gaseous PClBr2 (name: dibromochlorophosphine) was studied in G0W0@ωB97X-D3(BJ)//ωB97X-D3(BJ) (remark: not checked against measurements), where its binding energy of occupied level 11 counted down from the HOMO, degenerate levels counted once equals 24.9 eV and its binding energy of occupied level 12 counted down from the HOMO, degenerate levels counted once equals 26.8 eV.